* Ti3VTe8 (R-3m), sheet, 2 layers: rVV10 work function 5.00 eV
* Mo5Pt4(110) surface (I4/mmm), t_film = 5.9 Å: HISS work function 4.43 eV
* tetragonal Rh2CoSb(100) surface, t_film = 5.9 Å: PBEsol work function 4.60 eV
* Mo2C(010) surface (Pnnm), t_film = 13.0 Å: PBEsol work function 3.82 eV [experiment: Mo2C (phase not stated): work function 4.74 eV]